First-principles data

We ran harmonic transition-state theory on RPBE//rev-vdW-DF2 on the reaction Al(CH2CHCH2)(CH3)2* → Al(CH3)2* + CH2CHCH2* on Al/Co-terminated CoAl(110) (remark: only an estimate, as no saddle converged) and found that its log10 of the backward rate constant in s⁻¹ (300 °C, per site at unit coverages) is 11.0 and its log10 of the reaction probability per collision from the gas (300 °C) is 0.0.